First-principles data

Calculations on a (100)-oriented film of Mg2ScSn3 (about 9 Å thick ({110} on the underlying tetragonal axes), with In for the outermost Mg) with PBEsol yield a work function of 4.03 eV.
With HSE06, we obtain for the (100) facet of tetragonal Hf2TiGe2 [P4/mbm] (10.3 Å film) a work function of 3.74 eV.
Calculations on orthorhombic MnFeGe [Pnma] with r²SCAN yield a density of states within about 0.4 eV of the Fermi level of 0.364 states/eV per atom, a spin polarisation near the Fermi level of -22.36 % and a largest spin moment on one atom of 3.281 μB.
With r²SCAN, we obtain for rhombohedral Ba2NiCu [R3m] a lattice constant a of 4.346 Å and a lattice constant c of 25.30 Å.
With r²SCAN+D3(BJ), we obtain for a neutral vacancy on the Sb sublattice (site 2 of 3) in trigonal Sb3Te2S [P-3m1] (48-atom cell, from the pure elements) (remark: doubtful) a formation energy of 1.36 eV.
With SCAN, we obtain for the (11-20) facet of trigonal Cs2SiH6 [P-3m1] (11.5 Å film) (remark: doubtful: it includes the strain energy of another functional's geometry) a surface energy of 0.33 J/m2.
Calculations on B substituting for C in SnSi3CGe3 [Pmm2] (1 in 4) with SOGGA yield a density of states within about 0.4 eV of the Fermi level of 0.137 states/eV per atom.
Calculations on a N substitutional on C in trigonal Ta2CSeTe [P3m1] (1 in 7) with rev-vdW-DF2 yield a substitution energy of -0.57 eV.
Calculations on WHfTeS3 [Cm] with r²SCAN+rVV10 yield a density of states within about 0.4 eV of the Fermi level of 0.469 states/eV per atom, a shear modulus (Hill average) of 24.90 GPa, a Young's modulus (Hill average) of 60.95 GPa and a Poisson's ratio (Hill average) of 0.224.
With r²SCAN+D3(BJ)-ATM, we obtain for a neutral vacancy on the Ta sublattice in orthorhombic gallium orthotantalate [Pnc2] (24-atom cell, from the pure elements) a formation energy of 18.15 eV.
With r²SCAN+rVV10, we obtain for an As substitutional on Co in L10 CoPt [P4/mmm] (1 in 16) (remark: doubtful) a net spin moment of the cell of 36.78 μB.
Calculations on the (001) facet of monoclinic yttrium disulfide [P2_1/c] (7.7 Å film) with HSE06 yield an electron affinity of 3.94 eV.